| Compound | Space group | measured | Method | Bulk modulus [GPa] |
|---|---|---|---|---|
| orthorhombic LiClO4 | Pnma | - | DFT (r2SCAN) | 30 |
| orthorhombic Th4CSe3 | Cmmm | - | DFT (r2SCAN) | 102 |
| trigonal Ca2BaP2 | P-3m1 | - | DFT (r2SCAN) | 42 |
| triclinic Mn3Na2O7 | P-1 | - | r2SCAN+U | 92 |
| monoclinic Cu5Mn | C2/m | - | DFT (r2SCAN) | 145 |
| trigonal In2MgC2 | P-3m1 | - | DFT (r2SCAN) | 98 |
| tetragonal Ge3Si | P-4m2 | - | DFT (r2SCAN) | 78 |
| tetragonal Be2SeS | P-4m2 | - | DFT (r2SCAN) | 88 |
| trigonal In2NbTi3N2 | P3m1 | - | DFT (PBEsol) | 155 |
| hexagonal CrNbSi | P-62m | - | DFT (r2SCAN) | 174 |
| rhombohedral InPd4Mn2Sb | R-3m | - | DFT (r2SCAN) | 135 |
| orthorhombic SnPdPr | Pnma | - | DFT (r2SCAN) | 88 |
| LiScSn | P4/nmm | - | DFT (r2SCAN) | 53 |
| rhombohedral Mg7HfB6O18 | R-3 | - | DFT (r2SCAN) | 126 |
| Hf2NiAl3 | R-3m | - | DFT (r2SCAN) | 140 |
| Ni2Si | Pnma | bulk modulus = 147 GPa (Pbnm, third-order Birch-Murnaghan fit to 75 GPa, X-ray diffraction) | DFT (r2SCAN) | 215 |
| CuPt-ordered AlGaAs2 | - | - | r2SCAN+rVV10 | 76 |
| rhombohedral Mn2Ba3O8 | R-3m | - | r2SCAN+U | 79 |
| tetragonal TiGaN2 | P4/mmm | - | DFT (r2SCAN) | 245 |
| La2CoH6 | Fm-3m | - | DFT (r2SCAN) | 78 |
| RbKS | Pnma | - | r2SCAN+rVV10 | 22 |
| monoclinic SrH4P2O4 | C2/c | - | r2SCAN+rVV10 | 23 |
| cubic CdPdSb | F-43m | - | DFT (r2SCAN) | 94 |
| tetragonal ZrOTe | P4/nmm | - | r2SCAN+rVV10 | 56 |
| Ti5In2Sb | I4/mmm | - | r2SCAN+rVV10 | 120 |
| InZr3N2 | P63/mmc | - | DFT (r2SCAN) | 169 |
| In3VO6 | R3 | - | r2SCAN+U | 186 |
| cubic NiLaSb | F-43m | - | DFT (r2SCAN) | 84 |
| tetragonal Zn5Fe4 | I4/mmm | - | DFT (r2SCAN) | 126 |
| orthorhombic Al3Ni2La | Cmcm | - | DFT (r2SCAN) | 105 |
| Sr2OI2 | Ibam | - | DFT (r2SCAN) | 27 |
| rhombohedral Pd7Ca3B2 | R-3m | - | DFT (r2SCAN) | 113 |